When LiAsSe2 (space group P1, #1) is calculated with DFT-r2SCAN, the mean Bader atomic volume of lithium is 4.1 Å³, the mean Bader atomic volume of arsenic is 19.5 Å³ and the mean Bader atomic volume of selenium is 33.1 Å³.

We ran DFT-r2SCAN on ZrAgBaF7 (space group Pnma, #62) and found that its mean Bader atomic volume of silver is 18.5 Å³, its mean Bader atomic volume of barium is 23.2 Å³, its mean Bader atomic volume of zirconium is 9.6 Å³ and its mean Bader atomic volume of fluorine is 13.6 Å³.

When CoLa2BaS5 (space group I4/mcm, #140) is calculated with DFT-r2SCAN, the mean Bader atomic volume of barium is 26.5 Å³, the mean Bader atomic volume of lanthanum is 20.3 Å³, the mean Bader atomic volume of cobalt is 12.5 Å³ and the mean Bader atomic volume of sulfur is 27.4 Å³.

When Al4CoU (space group P-62m, #189) is calculated with DFT-r2SCAN, the mean Bader atomic volume of uranium is 21.7 Å³, the mean Bader atomic volume of cobalt is 23.7 Å³ and the mean Bader atomic volume of aluminum is 13.3 Å³.

When ordered SrZn2Sn1.5Ge0.5 (space group P-4m2, #115) is calculated with DFT-r2SCAN, the mean Bader atomic volume of strontium is 20.3 Å³, the mean Bader atomic volume of zinc is 18.9 Å³, the mean Bader atomic volume of tin is 30.6 Å³ and the mean Bader atomic volume of germanium is 25.7 Å³.

When Bi14O36Se5 (space group C2, #5) is calculated with DFT-r2SCAN, the mean Bader atomic volume of bismuth is 18.8 Å³, the mean Bader atomic volume of selenium is 7.8 Å³ and the mean Bader atomic volume of oxygen is 14.3 Å³.

When Ga2Co3Sm (space group P6/mmm, #191) is calculated with DFT-r2SCAN, the mean Bader atomic volume of samarium is 17.7 Å³, the mean Bader atomic volume of cobalt is 14.1 Å³ and the mean Bader atomic volume of gallium is 15.3 Å³.

We ran DFT-r2SCAN on Ni5Pr2B4 (space group C2/m, #12) and found that its mean Bader atomic volume of praseodymium is 18.6 Å³, its mean Bader atomic volume of nickel is 12.9 Å³ and its mean Bader atomic volume of boron is 8.8 Å³.

When Hf2CS (space group R3m) is calculated with DFT-r2SCAN, the mean Bader atomic volume of hafnium is 12.6 Å³, the mean Bader atomic volume of carbon is 14.0 Å³ and the mean Bader atomic volume of sulfur is 20.2 Å³.

We ran DFT-r2SCAN on Ru2SmP2 (space group I4/mmm, #139) and found that its mean Bader atomic volume of samarium is 16.9 Å³, its mean Bader atomic volume of ruthenium is 15.9 Å³ and its mean Bader atomic volume of phosphorus is 15.6 Å³.

When CoMoTi2 (space group P4/mmm, #123) is calculated with DFT-r2SCAN, the mean Bader atomic volume of titanium is 10.2 Å³, the mean Bader atomic volume of molybdenum is 19.9 Å³ and the mean Bader atomic volume of cobalt is 17.4 Å³.

When Y2HfIr2In3 (space group Amm2) is calculated with DFT-r2SCAN, the mean Bader atomic volume of yttrium is 15.1 Å³, the mean Bader atomic volume of hafnium is 14.6 Å³, the mean Bader atomic volume of iridium is 26.6 Å³ and the mean Bader atomic volume of indium is 25.7 Å³.

We ran DFT-r2SCAN on CuAgS (space group Cmcm, #63) and found that its mean Bader atomic volume of silver is 21.1 Å³, its mean Bader atomic volume of copper is 13.5 Å³ and its mean Bader atomic volume of sulfur is 20.4 Å³.

We ran r2SCAN+rVV10 on RbSnBr2Cl (space group I4/mcm) and found that its mean Bader atomic volume of rubidium is 32.3 Å³, its mean Bader atomic volume of tin is 22.0 Å³, its mean Bader atomic volume of bromine is 41.5 Å³ and its mean Bader atomic volume of chlorine is 37.7 Å³.

When Ac4SiS3 (space group I4/mmm, #139) is calculated with r2SCAN+rVV10, the mean Bader atomic volume of actinium is 26.9 Å³, the mean Bader atomic volume of silicon is 37.7 Å³ and the mean Bader atomic volume of sulfur is 30.8 Å³.

We ran DFT-r2SCAN on PdAgO2 (space group Pmna, #53) and found that its mean Bader atomic volume of silver is 16.3 Å³, its mean Bader atomic volume of palladium is 16.1 Å³ and its mean Bader atomic volume of oxygen is 10.7 Å³.

When C8H10O3 (space group P21, #4) is calculated with r2SCAN+rVV10, the mean Bader atomic volume of carbon is 9.3 Å³, the mean Bader atomic volume of hydrogen is 5.3 Å³ and the mean Bader atomic volume of oxygen is 16.6 Å³.

We ran DFT-r2SCAN on Ni4La2Ge3Sb (space group P4mm, #99) and found that its mean Bader atomic volume of lanthanum is 21.4 Å³, its mean Bader atomic volume of nickel is 14.4 Å³, its mean Bader atomic volume of germanium is 18.8 Å³ and its mean Bader atomic volume of antimony is 24.6 Å³.

We ran DFT-r2SCAN on Pd8AsTe2 (space group C2/m, #12) and found that its mean Bader atomic volume of palladium is 16.5 Å³, its mean Bader atomic volume of arsenic is 14.8 Å³ and its mean Bader atomic volume of tellurium is 19.3 Å³.

We ran DFT-r2SCAN on Ti3C2Sb (space group P63/mmc, #194) and found that its mean Bader atomic volume of titanium is 9.0 Å³, its mean Bader atomic volume of carbon is 13.5 Å³ and its mean Bader atomic volume of antimony is 25.4 Å³.

When Ca3Ir4Al7 (space group C2/m) is calculated with DFT-r2SCAN, the mean Bader atomic volume of calcium is 12.7 Å³, the mean Bader atomic volume of iridium is 37.3 Å³ and the mean Bader atomic volume of aluminum is 9.7 Å³.

When KCa12Si4O18(SO4)2F (space group R-3m) is calculated with DFT-r2SCAN, the mean Bader atomic volume of potassium is 20.3 Å³, the mean Bader atomic volume of calcium is 11.8 Å³, the mean Bader atomic volume of silicon is 2.8 Å³, the mean Bader atomic volume of sulfur is 3.5 Å³, the mean Bader atomic volume of oxygen is 16.1 Å³ and the mean Bader atomic volume of fluorine is 10.7 Å³.

We ran DFT-r2SCAN on AlCo3Sc2 (space group R-3m, #166) and found that its mean Bader atomic volume of scandium is 11.1 Å³, its mean Bader atomic volume of cobalt is 18.1 Å³ and its mean Bader atomic volume of aluminum is 11.4 Å³.

When Ca2YNbO6 (space group Pc) is calculated with DFT-r2SCAN, the mean Bader atomic volume of calcium is 11.6 Å³, the mean Bader atomic volume of yttrium is 12.7 Å³, the mean Bader atomic volume of niobium is 8.8 Å³ and the mean Bader atomic volume of oxygen is 14.3 Å³.